Computed values

Within LAK with a full core hole on r2SCAN geometries, an O atom (neighbours Zn at 2.06 Å (which has 4 O), In at 2.11 Å (5 O), In at 2.15 Å (5 O), In at 2.24 Å (6 O); 2.32 Å from the defect) at an O vacancy (charge +2; the missing O was bonded to 2 In, 1 Ga and 1 Zn; nearest metals In at 2.3 Å, In at 2.3 Å, Zn at 2.5 Å, Ga at 2.9 Å and Ga at 3.2 Å) in amorphous InGaZnO<sub>4</sub> (a-InGaZnO<sub>4</sub>) (1 eV broadening, energy scale calibrated to ZnO's measured peak) (remark: not checked against measurements; a learned potential made the glass) is found to have a peak absorption cross section at the oxygen K edge (1st peak out of 2) of 1.19 Mb and a X-ray absorption cross-section σ at the 2nd of 2 O K-edge peaks of 0.66 Mb.